Calculated properties

Calculations on Ti(CH₃CH(CH₃)OH)(NH₂) on N/Ti-terminated TiN(100) with rev-vdW-DF2 (remark: some starts fell apart, so it may be short-lived) yield a shortest bond from adsorbate Ti to surface N of 1.91 Å, a shortest bond from adsorbate Ti to surface Ti of 2.75 Å, a shortest bond from adsorbate N to surface Ti of 2.26 Å, a longest C-C bond length within the adsorbate of 1.52 Å, a Ti-O bond length within the adsorbate of 2.16 Å and a C-O bond length within the adsorbate of 1.48 Å.